DFT results

| Crystal | System | Method | Remark | Result |
|---|---|---|---|---|
| amorphous In-Zn mixed oxide with a molar In-to-Zn ratio of 1:3 | O atom (bonded to 3 In and 1 Zn; 2.36 Å from the defect) at an O vacancy (charge +2; the missing O was bonded to 2 In and 1 Zn; nearest metals In at 2.4 Å, In at 2.4 Å, Zn at 2.7 Å, Zn at 3.0 Å and Zn at 3.4 Å) | HSE06 on r2SCAN geometries | such values missed their lab check; a learned potential made the glass | ¹⁷O NMR quadrupolar coupling parameter C_Q 3.89 MHz |
| non-crystalline In–Ga–Zn oxide with [In]:[Ga]:[Zn] = 1:1:2 | O atom (bonded to 2 Ga and 1 Zn; 3.10 Å from the defect) at an O vacancy with one H 3.7 Å away (charge -1; as H on metal; the missing O was bonded to 2 Ga and 1 Zn; the metals nearest to the vacant site are Zn at 1.4 Å, In at 1.9 Å, Zn at 2.3 Å, Ga at 3.0 Å and Zn at 3.3 Å) | HSE06 on r2SCAN geometries | such values missed their lab check; a learned potential made the glass; metals trap two of the electrons, and in HSE06 such forms are almost never as stable as charge +1 | ¹⁷O NMR quadrupolar coupling parameter C_Q 5.64 MHz |
| amorphous In-Ga-Zn oxide (In:Ga:Zn = 1:4:1) | O atom (bonded to 1 In and 2 Ga; 2.61 Å from the defect) at an O vacancy holding one H (charge -1; as H on metal; the missing O was bonded to 1 In and 2 Ga; nearest metals In at 1.8 Å, Ga at 1.8 Å, Ga at 2.4 Å, Ga at 3.2 Å and Ga at 3.3 Å) | LAK on r2SCAN geometries | such values missed their lab check; a learned potential made the glass; metals trap two of the electrons, and in HSE06 such forms are almost never as stable as charge +1 | ¹⁷O NMR quadrupolar coupling parameter C_Q 4.64 MHz |
| non-crystalline In–Ga–Zn oxide with [In]:[Ga]:[Zn] = 5:1:6 | O atom (bonded to 1 In, 1 Ga and 2 Zn; 2.79 Å from the defect) at an O vacancy with one H 2.7 Å away (charge -1; as H on metal; the missing O was bonded to 1 In and 3 Zn; the metals nearest to the vacant site are Zn at 1.6 Å, Zn at 1.8 Å, In at 2.0 Å, Zn at 2.2 Å and Zn at 3.1 Å) | r2SCAN | such values missed their lab check; a learned potential made the glass; it may ionize in a larger cell; metals trap two of the electrons, and in HSE06 such forms are almost never as stable as charge +1 | ¹⁷O NMR quadrupolar coupling parameter C_Q 2.20 MHz; electric field gradient asymmetry parameter 0.29 |
| non-crystalline In–Ga–Zn oxide with [In]:[Ga]:[Zn] = 1:2:1 | O atom (bonded to 3 Ga; 3.82 Å from the defect) at interstitial H (charge +1; as a hydroxyl; nearest metals Ga at 2.5 Å, Ga at 2.5 Å, Zn at 2.9 Å, In at 3.0 Å and In at 4.0 Å) | r2SCAN | such values missed their lab check; a learned potential made the glass; includes a lasting rearrangement of the glass | ¹⁷O NMR quadrupolar coupling parameter C_Q 5.67 MHz; electric field gradient asymmetry parameter 0.59 |
| amorphous In-Ga oxide (In:Ga = 2:1) | O atom (bonded to 3 In; 3.64 Å from the defect) at an O vacancy holding one H (charge +1; as H on metal; the missing O was bonded to 2 In and 1 Ga; nearest metals In at 1.9 Å, Ga at 2.0 Å, In at 2.5 Å, In at 3.4 Å and In at 3.4 Å) | r2SCAN | such values missed their lab check; a learned potential made the glass | ¹⁷O NMR quadrupolar coupling parameter C_Q 5.45 MHz; electric field gradient asymmetry parameter 0.59 |
| amorphous Ga-Zn oxide (Ga:Zn = 2:1) | O atom (bonded to 2 Ga and 1 Zn at 1.81 to 1.96 Å), defect-free, quenched sample 3 | r2SCAN with semicore states | such values missed their lab check; a learned potential made the glass | ¹⁷O NMR quadrupolar coupling parameter C_Q 4.88 MHz |
| non-crystalline In–Ga–Zn oxide with [In]:[Ga]:[Zn] = 3:2:1 | O atom (bonded to 2 In and 1 Ga; 3.78 Å from the defect) at an O vacancy holding two H (charge +2; as one H on metal and a hydroxyl; the missing O was bonded to 2 In and 2 Ga; nearest metals Ga at 1.7 Å, In at 2.3 Å, In at 2.4 Å, Ga at 2.6 Å and In at 3.5 Å) | LAK on r2SCAN geometries | such values missed their lab check; a learned potential made the glass | ¹⁷O NMR quadrupolar coupling parameter C_Q 5.18 MHz |
| non-crystalline InGaZnO4 | O atom (bonded to 1 In, 2 Ga and 1 Zn; 3.13 Å from the defect) at an O vacancy holding one H (charge -1; as H on metal; the missing O was bonded to 2 Ga and 1 Zn; nearest metals Ga at 1.5 Å, Ga at 1.5 Å, Zn at 2.0 Å, Zn at 3.8 Å and In at 3.8 Å) | HSE06 on r2SCAN geometries | such values missed their lab check; a learned potential made the glass; metals trap two of the electrons, and in HSE06 such forms are almost never as stable as charge +1 | ¹⁷O NMR quadrupolar coupling parameter C_Q 2.22 MHz |
| amorphous In-Ga-Zn oxide (In:Ga:Zn = 2:1:3) | O atom (bonded to 2 In and 2 Zn; 3.08 Å from the defect) at interstitial H (charge -1; as H on metal; nearest metals In at 1.9 Å, In at 2.0 Å, In at 3.0 Å, Zn at 3.5 Å and Zn at 3.6 Å) | HSE06 on r2SCAN geometries | such values missed their lab check; a learned potential made the glass; usually not the lowest form at this charge; includes a lasting rearrangement of the glass | ¹⁷O NMR quadrupolar coupling parameter C_Q 3.05 MHz |
| amorphous In-Ga mixed oxide with a molar In-to-Ga ratio of 1:1 | O atom (bonded to 1 In and 2 Ga at 1.83 to 2.16 Å) (the higher in coupling of 2 such), pristine, quenched model 6 | LAK on r2SCAN geometries | such values missed their lab check; a learned potential made the glass | ¹⁷O NMR quadrupolar coupling parameter C_Q 5.30 MHz |
| amorphous In-Ga mixed oxide with a molar In-to-Ga ratio of 1:5 | O atom (bonded to 1 In and 2 Ga; 2.69 Å from the defect) at an O vacancy with one H 3.0 Å away (charge -1; as H on metal; the missing O was bonded to 3 Ga; the metals nearest to the vacant site are Ga at 1.4 Å, Ga at 1.7 Å, Ga at 2.2 Å, Ga at 3.5 Å and Ga at 3.5 Å) | r2SCAN | such values missed their lab check; a learned potential made the glass; metals trap two of the electrons, and in HSE06 such forms are almost never as stable as charge +1; includes a lasting rearrangement of the glass | ¹⁷O NMR quadrupolar coupling parameter C_Q 5.98 MHz; electric field gradient asymmetry parameter 0.17 |